compound  space group  system  functional  ⁶⁹Ga quadrupole coupling constant [MHz]  spin density integrated over the atom's Voronoi cell [electrons]
wurtzite GaN  P63mc  B on Ga's site next to a vacancy of Ga, charge -1, spin 1, about C1 symmetry, nucleus: Ga with 4 N at 1.93 to 1.99 Å, 1.99 Å from the atom with the most spin  DD-PBE0 on HSE06 geometries  17.7  -0.006